Formula	Symmetry	Theory	m_e* [m₀]
Cs2TiI6	Fm-3m	r2SCAN+rVV10	2.05
MoSI	F-43m	r2SCAN+rVV10	0.70
ScLuF6	Fm-3m	r2SCAN	2.92
BiLaK2Te4	P2/m	r2SCAN	0.31
zircon-type LaPO4	-	r2SCAN	9.76